{"formula": "IrPt2Al4", "sg": "C2/m", "xc": "MS0", "computed band gap Eg [eV]": 0.00}
{"formula": "MgAgPS2O2", "sg": "C2", "xc": "WC", "direction-averaged hole mass mh (harmonic mean) [m_0]": 1.426}
{"formula": "Cu2AuBa", "sg": "R-3m", "xc": "DFT (PBEsol)", "computed band gap Eg [eV]": 0.00}
{"formula": "Ag3Pt4Ir", "sg": "P3m1", "xc": "MGGAC", "remark": "doubtful", "net magnetic moment μ [μB/atom]": 0.15}
{"formula": "Pd3Ti3Ge2Si", "sg": "Imm2", "xc": "PBEsol+DMFT", "computed band gap Eg [eV]": 0.56}
{"formula": "SnIn2S", "sg": "I-42d", "case": "+3% biaxial strain in the (001) plane", "xc": "GAM", "computed band gap Eg [eV]": 0.00}
{"formula": "C10H16O5", "sg": "P1", "case": "at 1 GPa", "xc": "HSE06+D3(BJ)", "computed band gap Eg [eV]": 7.22}
{"formula": "cinnabar (HgS)", "sg": "P3221", "xc": "RPA@r2SCAN", "E_f [eV/atom]": -0.29, "expt.": "formation enthalpy -58.2 kJ/mol (298 K, red form)"}
{"formula": "SnHf4S3Se7", "sg": "P3m1", "case": "+1.6% uniaxial strain along [1-100], other dimensions held", "xc": "BEEF-vdW", "computed band gap Eg [eV]": 0.29}
{"formula": "C11H24Cl6Al2Te2", "sg": "P-1", "xc": "mBEEF", "direction-averaged hole mass mh (harmonic mean) [m_0]": 9.034}
{"formula": "MnAu4S4", "sg": "I-42m", "xc": "DFT (PBEsol)", "net magnetic moment μ [μB/atom]": 0.33}
{"formula": "LaCN2Cl", "sg": "P2_1/m", "xc": "revTPSS", "remark": "doubtful", "direction-averaged hole mass mh (harmonic mean) [m_0]": 3.076}
{"formula": "Cd2SnSiP4", "sg": "I-4", "xc": "hybrid DFT (HSE06)", "effective mass of electrons [m_0]": 0.14}
{"formula": "titanium(III) sulfide", "sg": "R-3c", "xc": "DFT (PBEsol)", "D(E) averaged from about 0.2 eV below to about 0.2 eV above EF [states/eV per atom]": 0.730}
{"formula": "C8H18N2Te4", "sg": "C2/m", "case": "-0.75% biaxial strain in the (100) plane", "xc": "revTPSS", "computed band gap Eg [eV]": 0.84}
{"formula": "lutetium tantalate", "sg": "Cmc2_1", "xc": "DFT (PBEsol)", "computed Eg (direct) [eV]": 3.790}